Calculated properties

| Compound | Case | Functional | Remark | Formation energy at the most stable site (charge +2) [eV] |
|---|---|---|---|---|
| oxygen vacancy in low-density amorphous InGaZnO<sub>4</sub> (5.24 g/cm³) | Δμ = 0 relative to ½O<sub>2</sub>, E<sub>F</sub> = CBM, sample 8 with 168 atoms | HSE06 | a learned potential made the glass; not checked against measurements | 2.66 |